NiYSrO<sub>4</sub> (I4mm) / r²SCAN+U / unscreened plasma energy of free electrons 2.06 eV / least unscreened plasma energy over polarisations 0.82 eV / lowest plasmon 1.76 eV / width of clear window above plasmon 0.00 eV / sunlight absorbed by an opaque piece 76 % / daylight through a 10 nm film 83 %
SnPt<sub>6</sub>Mg<sub>5</sub> (Cmmm) / r²SCAN / resistivity times mean free path along worst axis 22.6 ×10⁻¹⁶ Ω m²
ZnRhRuY<sub>2</sub> (Imm2) / r²SCAN / absorption of a small sphere in water (400 to 700 nm) 14 μm²/μm³ / absorption of a small sphere in water (700 to 1350 nm) 5.5 μm²/μm³
Pt<sub>8</sub>La<sub>2</sub>Sb (Amm2) / r²SCAN / plasma frequency 3.31 eV / rms Fermi velocity 4.16 ×10⁵ m/s / resistivity times mean free path 20.2 ×10⁻¹⁶ Ω m² / lowest plasma frequency 2.61 eV / highest plasma frequency 3.92 eV / resistivity times mean free path along best axis 14.8 ×10⁻¹⁶ Ω m²
Pt<sub>2</sub>NiV (P4/mmm) / r²SCAN / site moments (V) 1.58 μB / site moments (Ni) -0.38 μB / site moments (Pt) -0.11 μB
ordered In<sub>0.5</sub>Ga<sub>0.5</sub>S (I4/mcm) / r²SCAN / wavelength (dip in reflectance) 530 nm / reflectance (dip in reflectance) 26 %
MoSrBa<sub>2</sub>O<sub>6</sub> (Fm-3m) / r²SCAN / mean electron mass 0.90 electron masses
Li<sub>4</sub>NCl (R-3m) / r²SCAN / electron mass (in the ab plane) 0.50 m_e / electron mass (along c) 0.37 m_e
Ti<sub>2</sub>NiMgO<sub>6</sub> (R3) / HSE / sizes of the largest moments within atomic spheres (Ni) 1.71 μB
C<sub>15</sub>H<sub>6</sub>F<sub>3</sub>NO<sub>6</sub>S (P-1) / r²SCAN+rVV10 / electrons per atom (filled shells, N 2p) 3.5 / band centre from the valence band top (filled shells, N 2p) -3.11 eV / electrons per atom (filled shells, S 3p) 1.4 / band centre from the valence band top (filled shells, S 3p) -7.73 eV / electrons per atom (filled shells, F 2p) 5.0 / band centre from the valence band top (filled shells, F 2p) -6.90 eV
YPtSi (Pnma) / r²SCAN / bulk modulus 140 GPa
Pt<sub>2</sub>As<sub>2</sub>O<sub>7</sub> (Fd-3m) / HSE / theoretical band gap 2.10 eV